First-principles data

We ran GGA-PBE on the (100) surface of Cd2ZnTe3 (I-4m2) (4.6 Å film) and found that its average nearest-neighbor distance is 2.693 Å, its film thickness (nucleus to nucleus) is 2.795 Å and its shortest interatomic distance is 2.592 Å.